compound	space group	case	functional	result
titanium orthosilicate (TiSiO₄)	P2₁, No. 4	-	MACE-MPA-0 (machine-learned potential)	formation enthalpy -3.05 eV per atom
Zn₂SnGeO₆	C2/m, No. 12	uniaxially strained by +1% along [001]	LAK	calculated smallest direct gap 2.384 eV